Within optB86b-vdW, the (110) face of Al1 Ni2 Sc1 (Fm-3m) (film 8.5 angstroms in thickness) is found to have a density of states within about 0.2 eV of the Fermi energy of 0.673 states/eV per atom.